Simulation summary

| Compound | Case | Functional | Remark | Bond length C-F [Å] | Bond length C-C [Å] | Height above the adsorbate-free surface's top heavy atom [Å] |
|---|---|---|---|---|---|---|
| (100) surface of Si0.5Ge0.5 with each dimer capped by OH at silicon and H at germanium, the groups alternating sides along the row | C atom (in C4F6; bonded to 2 F and C) of reacted hexafluorobutadiene (inserted into a surface Ge-Si bond), surface coverage 0.82 nm⁻² | r2SCAN+rVV10 | one random arrangement of the alloy; other products may be lower | 1.31 | 1.33 | 2.5 |
| clean m-HfO2(-111) | C atom (bonded to 3 F and C) of intact adsorbed CF3COOH, surface coverage 0.76 nm⁻² | r2SCAN+rVV10 | at best metastable, as a reacted form is lower; a bond of the surface opens | 1.34 | 1.54 | 2.4 |